Calculated properties

r²SCAN+D3(BJ) gives orthorhombic BSeCl (Amm2) a lowest optical phonon at the zone centre (negative if imaginary) of 67.17 cm⁻¹. LDA gives tetragonal Ag2WS4 (I-42m) a lowest optical phonon at the zone centre (negative if imaginary) of 51.49 cm⁻¹.